DFT results

DFT-PBEsol predicts that Mg2SnSiAs4 (I-4) (remark: without LO-TO splitting) has a highest zone-center phonon of 377 cm-1.
MACE-MPA-0 (machine-learned potential) gives Nb2Pt (I4/mcm) (remark: without LO-TO splitting) a highest zone-center phonon of 196 cm-1.
EAM (force field) gives Ta2MoCo9 (P-3m1) (remark: without LO-TO splitting) a highest zone-center phonon of 292 cm-1.
DFT-PBEsol predicts that Ag3Cu (R-3m) (remark: without LO-TO splitting) has a highest zone-center phonon of 240 cm-1.
SevenNet-l3i5 (machine-learned potential) gives RhTeS2 (R-3m) (remark: without LO-TO splitting) a highest zone-center phonon of 337 cm-1.
MACE-MPA-0 (machine-learned potential) gives LaPd7As2 (I4/mmm) (remark: without LO-TO splitting) a highest zone-center phonon of 184 cm-1.
PET-OMat-S (machine-learned potential) gives BaRhIrSn2 (I-4m2) (remark: without LO-TO splitting) a highest zone-center phonon of 201 cm-1.
DFT-PBEsol predicts that CrPt3 (P63/mmc) (remark: without LO-TO splitting) has a highest zone-center phonon of 217 cm-1.
PET-OMat-S (machine-learned potential) gives Co3NiAl3 (R3m) (remark: without LO-TO splitting) a highest zone-center phonon of 371 cm-1.
SevenNet-0 (machine-learned potential) predicts that Ag2Al7 (P-31m) (remark: without LO-TO splitting) has a highest zone-center phonon of 263 cm-1.
MACE-MPA-0 (machine-learned potential) predicts that ScIn2AlN4 (R3m) (remark: without LO-TO splitting) has a highest zone-center phonon of 633 cm-1.
EAM (force field) gives Ag2CuAl4 (Imm2) (remark: without LO-TO splitting) a highest zone-center phonon of 281 cm-1.
MACE-MPA-0 (machine-learned potential) predicts that IrAgGe2 (Pmn21) (remark: without LO-TO splitting) has a highest zone-center phonon of 216 cm-1.
DFT-r2SCAN gives Mg2FeGa3 (P63/mmc) (remark: doubtful; without LO-TO splitting) a highest zone-center phonon of 294 cm-1.
DFT-PBEsol predicts that Ti6Ir5 (Cmmm) (remark: without LO-TO splitting) has a highest zone-center phonon of 322 cm-1.
PET-OMat-S (machine-learned potential) predicts that In4AlSb5 (I-4m2) (remark: without LO-TO splitting) has a highest zone-center phonon of 291 cm-1.
PET-OMat-S (machine-learned potential) predicts that MgMnAu2 (Fm-3m) (remark: without LO-TO splitting) has a highest zone-center phonon of 240 cm-1.
DFT-PBEsol predicts that ZrSi2O6 (C2/c) (remark: without LO-TO splitting) has a highest zone-center phonon of 1081 cm-1.
MEAM (force field) gives Zr8Cu (I4/mmm) (remark: without LO-TO splitting) a highest zone-center phonon of 177 cm-1.
PET-OMat-S (machine-learned potential) gives BaMg2Zn2Ge2 (R-3m) (remark: without LO-TO splitting) a highest zone-center phonon of 261 cm-1.
DFT-PBEsol predicts that Ca3Pd2Sn3 (C2/m) (remark: without LO-TO splitting) has a highest zone-center phonon of 222 cm-1.
DFT-PBEsol predicts that Pd5Cu2Sb (I4/mmm) (remark: without LO-TO splitting) has a highest zone-center phonon of 232 cm-1.
DFT-PBEsol gives Ag5Al6 (C2/m) (remark: without LO-TO splitting) a highest zone-center phonon of 334 cm-1.
EAM (force field) gives WMo2Co2 (I4mm) (remark: without LO-TO splitting) a highest zone-center phonon of 232 cm-1.
Stillinger-Weber (force field) gives Cd4HgSTe4 (R3m) (remark: without LO-TO splitting) a highest zone-center phonon of 331 cm-1.
PET-OMAD-S (machine-learned potential) predicts that SrCu2Sn (P63/mmc) (remark: without LO-TO splitting) has a highest zone-center phonon of 210 cm-1.
PET-OMAD-S (machine-learned potential) gives MgAg3Ga3 (R-3m) (remark: without LO-TO splitting) a highest zone-center phonon of 232 cm-1.
PET-OMAD-S (machine-learned potential) gives Pt2Pd8Bi (C2/m) (remark: without LO-TO splitting) a highest zone-center phonon of 194 cm-1.
PET-OMAD-S (machine-learned potential) predicts that TaNb2C3 (P4/nmm) (remark: without LO-TO splitting) has a highest zone-center phonon of 624 cm-1.
MACE-MPA-0 (machine-learned potential) predicts that CdHg4Se2Te3 (R3m) (remark: without LO-TO splitting) has a highest zone-center phonon of 156 cm-1.
DFT-r2SCAN predicts that Ti2VFe (P4/mmm) (remark: without LO-TO splitting) has a highest zone-center phonon of 314 cm-1.
DFT-PBEsol gives SrMgAu2Ge2 (P-3m1) (remark: without LO-TO splitting) a highest zone-center phonon of 217 cm-1.